DFT results

Crystal, Space group, Functional, Electronic density of states near the Fermi level (within about 0.2 eV) [states/eV per atom], Fermi velocity averaged over the Fermi surface [10⁵ m/s]
MoPt, Pmma, hybrid DFT (HSE06), 0.419, 5.546